Computed values

compound; symmetry; functional; reflectance at 450 nm [%]; reflectance at 550 nm [%]; reflectance at 633 nm [%]; reflectance at 650 nm [%]
Ir1 Nb1 Ni2; Pmmn; r2SCAN; 63; 59; 59; 60